{"formula": "wurtzite GaN", "sg": "P63mc", "case": "B on Ga's site, neutral", "xc": "hybrid DFT (HSE06)", "remark": "from a small supercell, whose images affect the defect strongly", "d(B–N) to the closest N atom [Å]": 1.67, "B–N stretching force constant for the nearest N atom [eV/Å²]": 2.2, "d(B–N) for the 2nd–4th nearest N atoms [Å]": 1.68, "radial force constant kr between B and each of the 2nd to 4th closest neighbouring N atoms [eV/Å²]": 1.2}
{"formula": "AlN (aluminum nitride)", "case": "boron dopant on a nitrogen site, +4 charge state, B relaxes to an interstitial-like position next to the vacated site", "xc": "DFT (r2SCAN)", "distance r(B–N) to the 2 nearest N atoms adjacent to B or to its site before relaxation [Å]": 1.49, "B–N bond-stretching force constant k (2 closest N among the neighbours of B and of its original site) [eV/Å²]": 16.0, "distance r(B–Al) to the 2 nearest Al atoms adjacent to B or to its site before relaxation [Å]": 2.14, "B–Al bond-stretching force constant k (2 closest Al among the neighbours of B and of its original site) [eV/Å²]": 7.8, "B–Al distance for the 3rd nearest Al atom among the neighbors of B and of its initial site [Å]": 2.16, "longitudinal spring constant between boron and its 3rd nearest aluminum atom among the neighbors of its relaxed and initial positions [eV/Å²]": 8.4}